Simulation summary

## ZnWO4 (P2/c), (010) surface, 5.8 Å film
HSE06@PBE results
CBM depth below vacuum: 3.47 eV